First-principles data

formula, system, theory, remark, result
bare Mo(110), "surface Mo atom (bonded to 10 Mo, and to 2 C of the adsorbate; level with the adsorbate-free surface's top heavy atom) beside the adsorbed product of the step Mo(CO)6 → Mo(CO)5* + CO*, coverage 0.89 per nm²", RPBE ΔSCF on r2SCAN+rVV10 geometries, "its lab check passed, but had no case like this; the product may have lower forms", "Mo 3d5/2 core-level binding energy (CLBE, Fermi-level reference, aligned to one measured peak) 227.58 eV; Mo 3d5/2 binding energy shift relative to the substrate peak -0.32 eV"
"magnesium-doped HfO2, antipolar orthorhombic phase (Pbca), 9.38% of cation sites doped, 4.69% of oxygen sites vacant as compensation", "zero stress, one Hf29Mg3O61 special quasirandom structure (SQS)", r2SCAN+rVV10, -, average Bader charge per Mg atom 1.77 e; average Bader charge per Hf atom 2.72 e; average Bader charge per O atom -1.38 e
gaseous GaCl2I⁺, "doublet, cation of: dichloroiodogallium", ωB97X-D3(BJ), -, zero point energy (ZPE) 0.089 eV
a free-standing (011) film of 12 cation layers cut from polar orthorhombic (Pca21) ZrO2, "polar axis c, bare, faces named by its polarization as cut", r2SCAN+rVV10, "not checked against measurements; the film left that phase as it relaxed, and what it became depends on the search", slab energy in excess of the bulk crystal divided by the total area of both surfaces 1.666 J/m²; E_rel (reference: bulk monoclinic P21/c) 362.6 meV per cation; E_vac(P+ face) − E_vac(P− face) -0.01 eV
"dried amorphous SiO2, with strained, exposed Si and 1.4 free OH per nm²", "surface O atom (bonded to Si, and to C of the adsorbate; 0.1 Å above the adsorbate-free surface's top heavy atom) beside reacted CO2 (inserted into a surface Si-O bond), coverage 0.69 per nm²", r2SCAN+rVV10, "one small patch, and a learned potential made the glass; the surface is metastable, as it has a lower form; other products may be lower", O–Si bond length 1.65 Å; O(surface)-C(adsorbate) bond distance 1.35 Å
wurtzite ZnO with Na on 16.7% of the cation sites and Al on 16.7% of the cation sites, "stress-free, one quasi-random Zn32Na8Al8O48 cell", r2SCAN+rVV10, not checked against measurements, "ε11^S (static, ⊥ c) 8.40; static dielectric constant along c at fixed strain 9.00"
V_Mo vacancy in freestanding 1L-MoS2 (2H phase) at biaxial strain ε = +4% (tensile), -, rev-vdW-DF2, such values missed their lab check, (1−/2−) defect level above the top of the valence band 1.38 eV; (1−/2−) defect level below the bottom of the conduction band -0.48 eV; vacuum-aligned ε(-1/-2) -4.56 eV
corundum (aluminum oxide), "C_Al, charge +3, C1 but nearly C3 symmetry, atom: the defect's C, with 3 O as neighbours", r²SCAN, -, maximum eigenvalue of the atom's 3×3 on-site Hessian block (all other atoms frozen) 67.1 eV/Å²; middle eigenvalue of the on-site force-constant matrix with all other atoms held fixed 65.1 eV/Å²; on-site force constant along the softest direction (all other atoms fixed) 23.7 eV/Å²